Formula & System & Method & Remark & I_IR per cell (in-plane, x + y) [km/mol] \\
\hline
clean silicon (100) surface with p(2×2) dimer buckling & band of the C-H stretch of CH2 bonded to C and N (mixed with the symmetric C-H stretch of CH3 bonded to N; the lower in wavenumber of 2 such; 2 modes per cell) at the reacting site after the step Hf(NEtMe)4 → Hf(NEtMe)3* + NEtMe*, 1.2 nm² cell & DFT-PBEsol & not checked against measurements; the product may have lower forms; rough, from few k-points & 320 \\